Calculated properties

* hydroxylated monoclinic HfO2(-111), with 2.3 terminal OH, 2.3 bridging OH and 2.3 H2O per nm², one impact of a neutral 50 eV Ar atom, incident along the normal, aimed at a point 0.1 Å from the highest Hf atom, on a line that passes 1.78 Å from O 1.0 Å below the top and 0.10 Å from Hf 2.1 Å below the top, slab at 0 K, at the moment of the greatest force on the projectile: DFT-r2SCAN (remark: not checked against measurements; the pseudopotentials make the closest collision's repulsion too high; one trajectory, not a mean) potential energy relative to the slab at rest and the projectile at infinity 40.55 eV
* (101)-oriented alpha-cristobalite SiO2 with 4.9 Q3 Si-OH surface sites per nm², band of the O-H stretch of OH bonded to Si (one mode per cell) at the reacting site before the step Hf-O-H* + HfCl4 → Hf-O-HfCl3* + HCl (earlier: HfCl4 binds at O-H and loses Cl as HCl, then H2O replaces the grafted group's Cl with OH, releasing HCl (three times)), 1.6 nm² cell: r²SCAN+rVV10 average length of the stretching bonds 0.963 Å, longitudinal Cartesian force constant between the bonded atoms 49.3 eV/Å²
* Al3Pd2 (space group P-3m1), D513 structure, in tension along [10-10], other stresses relaxed: DFT-PBEsol Cauchy stress at 1% tensile strain 1.76 GPa, Cauchy stress at 2.5% tensile strain 4.11 GPa, Cauchy stress at 5% tensile strain 7.36 GPa, Cauchy stress at 7.5% tensile strain 10.1 GPa, Cauchy stress at 10% tensile strain 12.0 GPa, Cauchy stress at 12.5% tensile strain 13.4 GPa
* wurtzite aluminium nitride, pair made of hydrogen in an interstitial position and aluminum-site scandium (H_i–Sc_Al), net spin 0 μB at charge +1 and 1 μB at charge 0, in a metastable form at charge +1: DFT-HSE06 (remark: one charge is never the lowest (negative U)) offset ΔQ of the potential energy curve minima for charge states +1 and 0 2.40 amu^½ Å, largest atomic displacement between the +1 and 0 charge states 0.98 Å
* amorphous MgSiO3, reaction Mg-O + H2 → Mg-H + H-O of one molecule with one Mg-O bond, at one 1.99 Å bond picked as typical, with the attacked Mg bonded to 5 O, and the leaving O to 1 Si and 2 Mg at angles of 121° and 145° to the bond, at the transition state: r²SCAN+rVV10 (remark: a learned potential made the glass; other bonds change too; the attacked bond doesn't fully break; a higher saddle may lie on the way) imaginary vibrational frequency with the remaining glass atoms frozen 220 1/cm, distance of the departing oxygen atom from the attacked magnesium atom 2.53 Å, Mg–H distance (attacked atom to the molecule's attacking atom) 1.90 Å, d(H_attacking–H_transferred) 1.78 Å, distance between the leaving O and the transferred H 0.99 Å
* gaseous InMe2(C2H4), name: (ethylene)dimethylindium: ωB97M-V//ωB97X-D3(BJ) (remark: not checked against measurements) adiabatic EA with the anion optimized to a complex of weakly interacting fragments 1.04 eV
* bixbyite In2O3 (space group Ia-3), Mo on In's site next to interstitial F, charge +1, spin 1/2, on the In site with 6 O at a mean 2.19 Å, about C1 symmetry, nucleus: In with 6 O at 2.11 to 2.27 Å, 3.39 Å from the atom with the most spin: DFT-HSE06 CQ(¹¹⁵In) 122 MHz, asymmetry parameter of the electric-field-gradient (EFG) tensor 0.78, net spin within the atom's Voronoi cell 0.005 electrons, s-orbital spin population in the atom's PAW sphere 0.004 electrons, net p-electron spin within the atom's projector augmented-wave sphere 0.003 electrons
* (001)Si/SiO2 structure at 1.5% equibiaxial compressive strain, Si atom (bonded to 4 Si at 2.34 to 2.56 Å; 2.1 Å from the defect's centre; 6.3 Å into the Si from the interface) at a Si vacancy (charge -2; 7.7 Å into the Si from the interface) in a stack: PBEsol ΔSCF on HSE06 geometries (remark: atoms' shifts narrowly missed their lab check; one small model of the interface; the frozen core made Si's shifts 12% too large in test molecules) Si 2p BE shift vs. the same atom without the defect -0.84 eV, initial-state component of the Si 2p CLS vs. the same atom in the defect-free cell -0.71 eV, ΔEB^final(Si 2p), screening term only, vs. the same atom without the defect -0.13 eV
* cubic yttrium sesquioxide (space group Ia-3), pair made of yttrium-site silicon and oxygen-site nitrogen (Si_Y–N_O), charge -1, spin 1/2, on the Y site with 6 O at a mean 2.28 Å, about C1 symmetry, nucleus: O with 4 Y at 2.23 to 2.30 Å, 4.26 Å from the atom with the most spin: PBEsol on HSE06 geometries (remark: this charge is never the stable one) isotropic hyperfine parameter a for ¹⁷O -15.9 MHz, ¹⁷O dipolar hyperfine coupling T (A∥ = a_iso + 2T) -3.03 MHz, ¹⁷O quadrupole coupling constant -1.03 MHz, net spin within the atom's Voronoi cell 0.061 electrons
* W2N (ditungsten nitride) (space group I4_1/amd): RPBE on rescaled r²SCAN geometries (remark: not checked against measurements) bulk ballistic G/A along [001] (T = 300 K) 0.722 ×10¹⁵ S/m²
* reaction Ru(Me-amd)2(CO)2* → Ru(Me-amd)2(CO)* + CO* on Ru(0001) precovered with 23.9 B per nm², 1.59 nm² cell, Me-amd: N,N'-dimethylacetamidinate: rev-vdW-DF2 (remark: this method missed its lab check on clean surfaces' barriers; the barrier may be too high, as the path starts above the reactants' lowest state; the surface itself rearranges; the search may have missed a lower arrangement of the layer; the clean surface was searched harder than the layer; it binds differently on the clean surface) ΔΔE_TS (covered − clean, each vs. gas phase) 4.47 eV
* amorphous Ga-Zn-O with Ga:Zn = 1:2, O atom (neighbours Ga at 1.82 Å (which has 3 O), Zn at 1.92 Å (4 O), Zn at 1.96 Å (4 O); 3.38 Å from the defect) at an O vacancy holding one H (charge 0; as H on metal; the missing O was bonded to 1 Ga and 2 Zn; nearest metals Zn at 1.7 Å, Ga at 1.9 Å, Zn at 2.3 Å, Zn at 3.2 Å and Zn at 3.4 Å): DFT-r2SCAN (remark: not checked against measurements; a learned potential made the glass; it may ionize in a larger cell; this form is never the stable one in HSE06) one-third of the trace of the ¹⁷O hyperfine tensor -54.1 MHz, ¹⁷O hyperfine tensor eigenvalue closest to zero -40.9 MHz, principal value of A(¹⁷O) with the second-largest magnitude -41.5 MHz, ¹⁷O hyperfine tensor eigenvalue of greatest magnitude -80.0 MHz
* the reaction AlI3* → AlI2* + I* on Al/Sc-terminated Al3Sc(111) precovered with 16.4 Al per nm², 1.16 nm² cell: harmonic transition-state theory on rev-vdW-DF2 (remark: this method missed its lab check on clean surfaces' barriers; the surface itself rearranges; counts from the reactant's rearranged layer; may be too fast, as any rise to the separated fragments isn't counted) reactive sticking coefficient at 300 °C (log10) 0.0
* a 4-atom In cluster on bare InP(110), lowest form found, unreacted with the surface: DFT-PBEsol (remark: the same calculation in r2SCAN+rVV10 missed its lab check; the flat form isn't level) binding energy per atom relative to isolated adatoms (positive = bound) 0.32 eV, energy cost of splitting off one atom as an isolated adatom 0.49 eV, cluster binding energy per atom with respect to atoms in vacuum (> 0 if bound) 2.45 eV, energy required to break up into separate 2- and 2-atom clusters on the surface 0.67 eV
* the reaction CH3CH2OH* → CH3CH2O* + H* on Mo(110) precovered with 10.7 O per nm², 1.12 nm² cell: harmonic transition-state theory on r²SCAN+rVV10//rev-vdW-DF2 (remark: the same calculation in rev-vdW-DF2 missed its lab check on clean surfaces' barriers; the layer rearranges into a lower form than its reference; the layer has a lower arrangement that the search missed) log10 of the site-normalized backward rate constant in s⁻¹ at unit coverages, 300 °C -3.8
* rock salt magnesium monoxide, magnesium-site vanadium, charge +2, spin 1/2, about D4h symmetry, nucleus: O with 1 V at 1.90 Å and 5 Mg at 2.16 to 2.37 Å, 1.9 Å from the atom with the most spin, mean of 2 alike: DFT-HSE06 isotropic hyperfine parameter a for ¹⁷O 2.70 MHz, ¹⁷O dipolar hyperfine coupling T (A∥ = a_iso + 2T) -0.21 MHz, ¹⁷O quadrupole coupling constant -1.23 MHz, asymmetry parameter of the electric-field-gradient (EFG) tensor 0.00, net spin within the atom's Voronoi cell -0.023 electrons, s-orbital spin population in the atom's PAW sphere -0.001 electrons